{"compound": "GdOs2Si2", "space_group": "I4/mmm", "method": "r2SCAN", "product of resistivity and electron mean free path along the least favourable axis [×10⁻¹⁶ Ω m²]": 14.7, "current spin polarization [%]": 17}